Ag$_2$GeSbS$_4$ [Pmn2$_1$], point defect As$_\text{S}$ (site 2 of 3), 1-in-16 replacement by r2SCAN+SOC (remark: doubtful: it includes the strain energy of another functional's geometry) => ΔE$_{sub}$ 0.5 eV
Ti2Ta [P6/mmm], (10-11) surface, 9.1 Å film by HSE06 => calculated band gap 0.0 eV
(111) RuMg$_2$H$_6$ surface [Fm$\bar{3}$m], 7.6-Å-thick slab by HSE06 => calculated smallest valence-to-conduction band gap at the same k-point 4.442 eV
ordered Si$_{0.5}$Sn$_{0.5}$ [C2], neutral point defect V$_\text{Sn}$ (site 3 of 3), Sn-rich limit, 30-atom supercell by GGA-PBEsol => ΔE$_f$ 1.9 eV
ZnBeTe$_2$ [Cm] by mTASK => harmonic mean of the directional hole effective masses 0.294 m0
α-HGaO2 [Pnma], (010) surface, 5.9 Å film by HSE12 => VBM depth below vacuum 8.8 eV
Bi$_2$CuK$_4$Cs [R$\bar{3}$m] by BEEF-vdW => ΔE$_{mix}$ vs. R$\bar{3}$m Cs$_5$CuBi$_2$ and R$\bar{3}$m K$_5$CuBi$_2$ -3.124 meV/atom
(10$\bar{1}$0) Ga$_2$ZnAg$_4$Ca surface [R$\bar{3}$m], 6.4-Å-thick slab by GGA-PBEsol (remark: doubtful) => density of states within about 0.2 eV of the Fermi energy 0.386 states/eV per atom
(11$\bar{2}$0) Ti$_4$C$_2$SbP surface [P$\bar{6}$m2], 7.9-Å-thick slab by r²SCAN => density of states within about 0.2 eV of the Fermi energy 0.425 states/eV per atom
HfSe [P63/mmc] by GGA-PBEsol => density of states within about 0.4 eV of the Fermi energy 0.334 states/eV per atom
TlCuS [P4/nmm] by LDA => calculated energy of the lowest unoccupied state relative to the highest occupied state 0.000 eV
Ta2NbGe2 [P4/mbm], (100) surface, 10.2 Å film by GGA-PBEsol => E$_{vac}$ − E$_F$ 4.5 eV
WAl$_2$O$_6$ [P4$_2$/mnm], point defect Mo$_\text{W}$, 1-in-4 replacement by WC => calculated max. energy gap near E$_F$ 1.194 eV, calculated energy of the lowest unoccupied state relative to the highest occupied state 1.194 eV
Zn$_5$Cu$_4$Ba$_2$ [C2/m] by GGA-PBEsol => compression modulus 54 GPa
ZnPt$_2$Rh [Cmmm] by HSEsol => density of states within about 0.4 eV of the Fermi energy 0.537 states/eV per atom
Co$_2$MgP$_2$ [I4/mmm], point defect In$_\text{Mg}$, 1-in-5 replacement by PBEsol+DMFT => largest local d moment surviving at long times in the paramagnet 0.194 μ_B, maximum equal-time d-shell moment 1.347 μ_B